Calculated properties

Formula	Symmetry	Method	Formation energy from the elements [eV per atom]	experiment
zinc silicon diarsenide	Pna2$_1$, No. 33	r2SCAN+rVV10	-0.26	ZnSiAs2 (I-42d): formation enthalpy -92.9 kJ/mol, or -0.241 eV/atom
KHg$_2$	Imma, No. 74	PBEsol	-0.27	formation enthalpy -18.5 kcal/mol, or -0.267 eV/atom (orthorhombic, 298 K)
Li$_3$O$_2$	P6$_3$/mmc, No. 194	r²SCAN	-1.65	-
YB	P6$_3$/mmc, No. 194	LDA	-0.46	-